First-principles data

## AlN:Ca
HSE06 level and multiphonon plus radiative capture, with detailed balance results
DLTS peak temperature: 607 K

## Li–O complex in Al27Ga9N36
HSE06 level and multiphonon plus radiative capture, with detailed balance results
DLTS peak temperature: 547 K

## Li–O complex in Al9Ga27N36
HSE06 level and multiphonon plus radiative capture, with detailed balance results
DLTS peak temperature: 457 K

## Be–P complex in Al8Ga28N36
HSE06 level and multiphonon plus radiative capture, with detailed balance results
DLTS peak temperature: 588 K

## Al4Ga26In6N36:Ca
HSE06 level and multiphonon plus radiative capture, with detailed balance results
DLTS peak temperature: 262 K